Simulation summary

layered Y-doped Pca2₁ ZrO$_{2}$, Y on 6.25% of cation sites filling adjacent cation planes ⊥ b in turn, with compensating vacancies on 1.56% of O sites, stress-free Zr$_{30}$Y$_{2}$O$_{63}$ supercell, uniform ferroelectric switching through the tetragonal phase by r²SCAN+rVV10 → volume per cation site (at the transition state) 34.24 Å³, theoretical band gap (at the transition state) 4.0 eV
Ga$_{2}$O$_{3}$ in the amorphous phase, O atom (bonded to 3 Ga; 3.53 Å from the defect) at an O vacancy (charge +2; the missing O was bonded to 3 Ga; nearest metals Ga at 2.1 Å, Ga at 2.4 Å, Ga at 3.0 Å, Ga at 3.2 Å and Ga at 3.5 Å) by LAK on r²SCAN geometries (remark: such values missed their lab check; a learned potential made the glass; the structure isn't a minimum in HSE06; includes a lasting rearrangement of the glass) → quadrupole coupling C_Q of ¹⁷O 6.42 MHz
gaseous PbI3, name: lead triiodide by binary-encounter-Bethe (BEB) theory on Hartree-Fock orbitals with an ωB97M-V threshold (remark: not checked against measurements; too low, as an outer core shell is left out) → peak total electron-impact ionization cross section 19.5 Å², electron energy at the peak of the ionization cross section 52 eV
unsupported 6-cation-layer ZrO$_{2}$ (100) slab cleaved from the antipolar Pbca phase, hkl in the 10.1 × 5.3 × 5.1 Å cell setting, 2 HF/27 Å² adsorbed on each face by one-shot HSE06 on r²SCAN+rVV10 orbitals and geometries (remark: not checked against measurements) → surface energy (mean of both faces, relative to the crystal and free HF at 0 K) -0.8 J/m2, energy relative to the bulk monoclinic (P21/c) phase and free HF at 0 K -171.3 meV per cation, energy of the crystal that it was cut from relative to the bulk monoclinic (P21/c) phase 54.5 meV per cation, energy change from the bare film (per HF taken up, negative if favorable) -2.143 eV
amorphous In-Ga-Zn oxide (In:Ga:Zn = 2:1:1), hydroxyl's O at interstitial H (charge +1) by r²SCAN (remark: such values missed their lab check; a learned potential made the glass; some sites aren't minima in HSE06; some sites include a lasting rearrangement of the glass) → size of the quadrupole coupling C_Q of ¹⁷O (mean over the 4 sites where it's bonded to 1 In, 1 Ga and 1 Zn) 4.07 MHz
the reaction Ru(C2H5)Cp(CO)2* + O* → Ru(cyclo[CCHCHCHCH])(C2H5)(CO)2* + OH* on Ru(10-11) by harmonic transition-state theory on optB88-vdW//rev-vdW-DF2 (remark: the same calculation in rev-vdW-DF2 missed its lab check on barriers; a ligand is bound by another atom than usual; a pose with a barely broken bond is lower) → log10 of the backward rate constant in s⁻¹ (300 °C, per site at unit coverages) -0.4
SiMe2(NMe2)2 adsorbed on Co(0001), with a full layer of H in fcc hollows, coverage 1.19 per nm², reacted: SiC6H19N2 (with H from the surface, unbound) by r²SCAN+rVV10 (remark: not checked against measurements; other products may be lower) → reactive adsorption energy from the gas (negative if exothermic) -0.81 eV
silicon replacing nickel at a Σ5 (310)[001] symmetrical tilt boundary in CsCl-structured NiAl, solute coverage 3.86 atoms/nm² by PBEsol + Landauer transport (remark: the same calculation in r2SCAN missed its lab check on pure metals' clean boundaries; the solute changed the boundary's structure; may not be converged) → specific resistance added to the clean boundary's 0.576 fΩ m², specific resistance 1.13 fΩ m², mean electron reflection probability 53.2 %, Landauer conductance per area 0.4704 ×10¹⁵ S/m²